InAlO3 in R32 | PET-MAD-S 1.6+D3(BJ) (machine-learned potential) | minimum optical phonon frequency ω_min at the Γ point (imaginary modes negative) 160.5 cm^-1 | mean κ_lat (T = 300 K) 10.21 W m⁻¹ K⁻¹ | lattice thermal conductivity perpendicular to the c axis at 300 K 10.36 W m⁻¹ K⁻¹ | c-axis component of the lattice thermal conductivity tensor at 300 K 9.919 W m⁻¹ K⁻¹ | κl,avg (300 K, no isotope scattering) 10.22 W m⁻¹ K⁻¹
L12 TiPt3 | HISS+SOC | minimum optical phonon frequency ω_min at the Γ point (imaginary modes negative) 108.4 cm^-1